| Formula | Symmetry | System | Method | Remark | Ionization potential [eV] |
|---|---|---|---|---|---|
| MoO₂F₂(001) surface | Cmcm | - | r2SCAN | - | 9.28 |
| ScDySe₃(121) surface | Pnma | - | r2SCAN | 4f levels left out | 5.93 |
| IrSiS(100) surface | P2₁/c | - | r²SCAN+rVV10 | - | 5.66 |
| PtCuO₂(111) surface | Pmna | - | r²SCAN+rVV10 | - | 5.62 |
| ReCuO₄(100) surface | I4̄ | - | r²SCAN+U | - | 6.61 |
| Cs4SnO4 | P-421c | (110) surface | r2SCAN | - | 3.00 |
| RhGa₂ScO₆(101̄1) surface | P3̄m1 | - | r2SCAN | - | 5.45 |
| W2Si3O12 | P321 | (0001) surface | r2SCAN | - | 9.20 |
| Mg₂P₂Se₆(0001) surface | P3̄1c | - | r²SCAN+rVV10 | - | 6.27 |
| Ta₃TlO₈F₂(010) surface | Cmmm | - | r2SCAN | - | 6.67 |
| Tl2PdAs4Se6S2 | P-1 | (011) surface | r²SCAN+rVV10 | - | 5.41 |
| Sb2SeS2 | R-3m | (0001) surface | r²SCAN+rVV10 | - | 5.91 |
| Sn₂PdO₆(110) surface | P4₂/mnm | - | r2SCAN | - | 7.37 |
| Sn₆Zn₇K₄Sb₁₀(112̄0) surface | R3c | - | r2SCAN | - | 4.04 |
| BeGeN₂(130) surface | Pmc2₁ | - | r2SCAN | - | 5.97 |
| CdGa2SiAs4 | I-42m | (102) surface | r²SCAN+rVV10 | - | 5.25 |
| PtIrP₄(100) surface | Pbca | - | r2SCAN | - | 5.56 |
| antipolar orthorhombic ZrO₂(121) surface | - | - | r2SCAN | - | 7.05 |
| BePO₂N(101̄) surface | P2₁ | - | r2SCAN | - | 7.06 |
| PdK₂PoSe(010) surface | Imm2 | - | r²SCAN+rVV10 | - | 2.55 |
| Al₂SbAs(110) surface | I4̄2d | - | r²SCAN+rVV10 | - | 5.35 |
| TiSi15C16 | P3m1 | (11-20) surface | r2SCAN | - | 5.21 |
| NiMgO₂(101̄4) surface | R3̄m | - | r²SCAN+U | - | 4.97 |
| Hg₃Te₂I₂(101) surface | C2 | - | r²SCAN+rVV10 | - | 5.92 |